Calculated properties

| formula | space group | case | theory | remark | surface energy [J/m²] |
|---|---|---|---|---|---|
| Ba3Cu4Si2 | No. 65 | (111) face | DFT (r2SCAN) | - | 0.6 |
| CuAl2PN4 | No. 121 | (101) face | r²SCAN+rVV10 | - | 2.5 |
| CaMgS2 | No. 156 | (01-11) face | r²SCAN+rVV10 | - | 0.6 |
| Al2TeO6 | P-31m | (10-12) surface | DFT (r2SCAN) | may be polar | 1.9 |
| Sc2HfTaOs4 | No. 166 | (12-38) face | DFT (r2SCAN) | - | 3.0 |
| TaAgAl | No. 67 | (001) face | DFT (r2SCAN) | - | 0.9 |
| PtIn | No. 12 | (110) face | DFT (r2SCAN) | - | 1.1 |
| CsKPd | No. 62 | (100) face | DFT (r2SCAN) | - | 0.2 |